[transition-state theory on PBE0-D3(BJ)] gas-phase reaction AlCl2(NEtMe) → AlHCl2 + MeN=CHMe (remark: not checked against measurements; the saddle lies below the separated products): log10 of the high-pressure rate constant in s⁻¹ (200 °C) = -2.4, log10 of the high-pressure rate constant in s⁻¹ (300 °C) = 0.3, log10 of the high-pressure rate constant in s⁻¹ (400 °C) = 2.2